First-principles data

crystal, space group, theory, result
LuIn2GaN4, "P3m1, #156", r2SCAN meta-GGA, calculated smallest direct gap 1.049 eV
SnHg3ZnTe5, "R3m, #160", HSE06 hybrid DFT, calculated smallest direct gap 0.733 eV; hole mass (harmonic mean over directions) 0.422 m_e